When C at the O position in ordered Hf0.5Zr0.5O2 (Pc, #7) (O site, 2 Hf + 2 Zr neighbours at a mean 2.19 Å, net moment 0 μB at charge +2 and 1 μB at charge +1, metastable form at charge +1) is calculated with HSE06 + one-dimensional multiphonon theory (remark: it has rearranged away from the named sites; one charge is never the lowest (negative U); from an extrapolated curve; near or past the s-wave limit, so it only shows fast capture; such values missed their lab check badly, and real capture can be far faster), the direct multiphonon capture cross-section at 300 K (electron capture at charge +2) is 2.2e-13 cm², the direct multiphonon capture cross-section at 150 K (electron capture at charge +2) is 4e-13 cm², the direct multiphonon capture cross-section at 450 K (electron capture at charge +2) is 1.5e-13 cm², the direct multiphonon capture coefficient at 300 K (electron capture at charge +2) is 1.9e-06 cm³/s and the activation energy of the capture cross-section near 300 K (electron capture at charge +2) is -0.02 eV.
When interstitial Ta in α-Al2O3 (R-3c) (net spin 0 μB at charge +3 and 1 μB at charge +2, in a metastable form at charge +2) is calculated with DD-r2SCAN + one-dimensional multiphonon theory with HSE06 coupling (remark: one charge is never the lowest (negative U); it has rearranged away from the named sites; from an extrapolated curve; other routes probably dominate; such values missed their lab check badly, and real capture can be far faster), the direct multiphonon capture cross-section at 300 K (electron capture at charge +3) is 2e-22 cm².
When Sn on Hf's site next to Ta on Hf's site in monoclinic HfO2 (P21/c) (net spin 1 μB at charge -2 and 2 μB at charge -3) is calculated with HISS + one-dimensional multiphonon theory with HSE06 coupling (remark: the pair isn't bound at some charges; depends on where the coupling is taken; such values missed their lab check badly, and real capture can be far faster), the direct multiphonon capture cross-section at 300 K (electron capture at charge -2) is 5.6e-21 cm².
We ran r2SCAN + one-dimensional multiphonon theory with HSE06 coupling on Sb at the La position in A-lanthana (total magnetic moment 1 μB for q = +1 and 0 μB for q = 0) (remark: one charge is never the lowest (negative U); the host also self-traps holes; from an extrapolated curve; near or past the s-wave limit, so it only shows fast capture; depends on where the coupling is taken; such values missed their lab check badly, and real capture can be far faster) and found that its direct multiphonon capture cross-section at 300 K (hole capture at charge 0) is 2e-14 cm².
We ran HSE06 + one-dimensional multiphonon theory on F on N's site next to Ge on Ga's site in wurtzite GaN (P63mc) (net spin 0 μB at charge +3 and 1 μB at charge +2) (remark: one charge is never the lowest (negative U); the pair isn't bound at some charges; one vibration describes it poorly; from an extrapolated curve; near or past the s-wave limit, so it only shows fast capture; such values missed their lab check badly, and real capture can be far faster) and found that its direct multiphonon capture cross-section at 300 K (electron capture at charge +3) is 4.5e-12 cm², its direct multiphonon capture cross-section at 150 K (electron capture at charge +3) is 1.1e-11 cm², its direct multiphonon capture cross-section at 450 K (electron capture at charge +3) is 2.6e-12 cm², its direct multiphonon capture coefficient at 300 K (electron capture at charge +3) is 0.00012 cm³/s and its activation energy of the capture cross-section near 300 K (electron capture at charge +3) is -0.03 eV.
When a B–H defect pair (B(Al)–H(i)) in w-aluminum nitride (spin magnetic moments of 1 and 0 μB in charge states 0 and -1, respectively, metastable in charge state 0) is calculated with r2SCAN + one-dimensional multiphonon theory with HSE06 coupling (remark: one charge is never the lowest (negative U); other routes probably dominate; such values missed their lab check badly, and real capture can be far faster), the direct multiphonon capture cross-section at 300 K (hole capture at charge -1) is 2.8e-15 cm².
When Pt at the Zr position in monoclinic zirconium dioxide (P21/c, #14) (spin magnetic moments of 1 and 0 μB in charge states -1 and -2, respectively, metastable in charge state -1) is calculated with DD-r2SCAN + one-dimensional multiphonon theory with HSE06 coupling (remark: one charge is never the lowest (negative U); the host also self-traps holes; from an extrapolated curve; other routes probably dominate; such values missed their lab check badly, and real capture can be far faster), the direct multiphonon capture cross-section at 300 K (hole capture at charge -2) is 4.9e-22 cm².
When a N–Zn defect pair (N(O)–Zn(Ga)) in InGaZnO4 (IGZO) (P2/m, #10) (ordered-cation cell, O site, neighbours 2 Ga + 2 Zn, d_avg = 1.99 Å, M = 2 μB (q = +2), M = 1 μB (q = +1), metastable at q = +1) is calculated with HISS + one-dimensional multiphonon theory with HSE06 coupling (remark: one charge is never the lowest (negative U); depends on where the coupling is taken; such values missed their lab check badly, and real capture can be far faster), the direct multiphonon capture cross-section at 300 K (hole capture at charge +1) is 1.1e-22 cm².
We ran DD-r2SCAN + one-dimensional multiphonon theory with HSE06 coupling on H in an interstitial position in zinc-blende gallium phosphide (F-43m, #216) (spin magnetic moments of 1 and 0 μB in charge states 0 and -1, respectively, metastable in charge state 0) (remark: one charge is never the lowest (negative U); from an extrapolated curve; such values missed their lab check badly, and real capture can be far faster) and found that its direct multiphonon capture cross-section at 300 K (hole capture at charge -1) is 3.4e-15 cm².
When a Ga–vacancy defect pair (Ga(In)–V(In)) in bixbyite indium(III) oxide (In sites with 6 O ligands, mean bond length 2.19 Å, and 6 O ligands, mean bond length 2.19 Å, net spin moment 2 μB when the charge is +1 and 1 μB when it is 0) is calculated with HISS + one-dimensional multiphonon theory with HSE06 coupling (remark: the same atoms are lower as another defect; other routes probably dominate; such values missed their lab check badly, and real capture can be far faster), the direct multiphonon capture cross-section at 300 K (electron capture at charge +1) is 2.8e-16 cm².
When a H–H defect pair (H(i)–H(i)) in β-silicon nitride (P63/m, #176) (spin magnetic moments of 1 and 0 μB in charge states -1 and -2, respectively, metastable in charge state -1) is calculated with r2SCAN + one-dimensional multiphonon theory with HSE06 coupling (remark: one charge is never the lowest (negative U); the pair isn't bound at some charges; from an extrapolated curve; other routes probably dominate; such values missed their lab check badly, and real capture can be far faster), the direct multiphonon capture cross-section at 300 K (hole capture at charge -2) is 3.7e-18 cm².
We ran HSE06 + one-dimensional multiphonon theory on O on C's site next to Sc on Si's site in 4H-SiC (P63mc) (on the hexagonal site of C and the quasi-cubic site of Si, net spin 0 μB at charge +1 and 1 μB at charge 0) (remark: the carrier changes its orbital on the way; from an extrapolated curve; near or past the s-wave limit, so it only shows fast capture; such values missed their lab check badly, and real capture can be far faster) and found that its direct multiphonon capture cross-section at 300 K (electron capture at charge +1) is 1.1e-13 cm², its direct multiphonon capture cross-section at 150 K (electron capture at charge +1) is 2.1e-13 cm², its direct multiphonon capture cross-section at 450 K (electron capture at charge +1) is 7.2e-14 cm², its direct multiphonon capture coefficient at 300 K (electron capture at charge +1) is 2.1e-06 cm³/s and its activation energy of the capture cross-section near 300 K (electron capture at charge +1) is -0.03 eV.